revPBE+D3(BJ) gives Sb2S3 [C2/m] (uniaxially strained by -4.5% along [100], zero transverse strain) an energy relative to the unstrained cell of 9.776 meV/atom and a uniaxial stress, positive in tension of -3.493 GPa. r²SCAN gives In2GaAlS5O [Cm] (-1.2% uniaxial deformation along [010]) a volume of 19.2 Å³/atom.